Computed values

V_O near the a-Al2O3/a-InGaZnO4 interface, mixed Ga/Zn coordination (3 Ga, 1 Zn), 3.9 Å inside a-InGaZnO4 from interface 2 by HSE06 (remark: one site in one model; this method missed its lab check) => Fermi contact coupling of 69Ga at the atom carrying the most spin, charge state +1 1466.9 MHz
V_O near the a-HfO2/a-In3GaZn2O8 interface, 6.4 Å deep in the a-In3GaZn2O8 layer measured from interface 1, bonded to 1 Ga, 2 In and 1 Zn by HSE06 (remark: one site in one model; this method missed its lab check) => Fermi contact coupling of 69Ga at the atom carrying the most spin, charge state +1 2152.7 MHz
vacant N site near the boundary between Al2O3 and Al0.25Ga0.75N(0001), 6.1 Å into Al0.25Ga0.75N from interface 2, N-polarity (000-1) face of Al0.25Ga0.75N touching Al2O3, 1 bonds to Al and 3 to Ga by HSE06 (remark: one site in one model; this method missed its lab check) => Fermi contact coupling of 69Ga at the atom carrying the most spin, charge state 0 1674.8 MHz
vacant N site near the boundary between Al2O3 and GaN(0001), 6.2 Å into the GaN from interface 2 (N-face (000-1) GaN against Al2O3), site bonded to 4 Ga by HSE06 (remark: one site in one model; this method missed its lab check) => Fermi contact coupling of 69Ga at the atom carrying the most spin, charge state +2 51.2 MHz
V_O with added H near the a-Al2O3/a-InGa3Zn2O8 interface, 0.8 Å into the a-InGa3Zn2O8 from interface 2 by HSE06 (remark: one site in one model; the passivant doesn't stay bonded at the defect; this method missed its lab check) => Fermi contact coupling of 69Ga at the atom carrying the most spin, charge state +2 981.9 MHz
near-interface V_N in a pseudomorphic Al0.5Ga0.5N/GaN(0001) heterostructure, 6.2 Å into the GaN from interface 2 (N-face (000-1) GaN against Al0.5Ga0.5N), site bonded to 4 Ga by HSE06 (remark: one site in one model; this method missed its lab check) => Fermi contact coupling of 69Ga at the atom carrying the most spin, charge state 0 764.6 MHz